DFT results

amorphous Ga-Zn oxide (Ga:Zn = 5:1), O atom (bonded to 2 Ga and 1 Zn at 1.84 to 1.98 Å), defect-free, quenched sample 7 by r2SCAN with semicore states (remark: such values missed their lab check; a learned potential made the glass) => ¹⁷O quadrupole coupling constant (C_Q) 5.51 MHz
amorphous In-Ga-O with In:Ga = 1:1, O atom (bonded to 1 In and 2 Ga; 3.36 Å from the defect) at an O vacancy holding one H (charge +1; as H on metal; the missing O was bonded to 3 In and 1 Ga; nearest metals In at 2.5 Å, In at 2.5 Å, In at 2.7 Å, Ga at 2.7 Å and In at 3.0 Å) by r²SCAN (remark: such values missed their lab check; a learned potential made the glass; includes a lasting rearrangement of the glass) => ¹⁷O quadrupole coupling constant (C_Q) 4.72 MHz, asymmetry parameter η of the electric field gradient tensor 0.38
amorphous In-Zn-O with In:Zn = 1:3, O atom (bonded to 2 In and 1 Zn; 2.57 Å from the defect) at interstitial H (charge +1; as a hydroxyl; nearest metals Zn at 2.4 Å, In at 2.5 Å, Zn at 2.5 Å, In at 2.6 Å and Zn at 3.0 Å) by r²SCAN (remark: such values missed their lab check; a learned potential made the glass) => ¹⁷O quadrupole coupling constant (C_Q) 4.70 MHz, asymmetry parameter η of the electric field gradient tensor 0.75
amorphous In-Ga oxide (In:Ga = 1:2), O atom (bonded to 1 In and 2 Ga; 2.85 Å from the defect) at an O vacancy (charge 0; the missing O was bonded to 1 In and 2 Ga; nearest metals In at 1.7 Å, Ga at 1.8 Å, Ga at 2.8 Å, Ga at 3.1 Å and In at 3.3 Å) by r²SCAN (remark: such values missed their lab check; a learned potential made the glass; includes a lasting rearrangement of the glass) => ¹⁷O quadrupole coupling constant (C_Q) 5.24 MHz, asymmetry parameter η of the electric field gradient tensor 0.29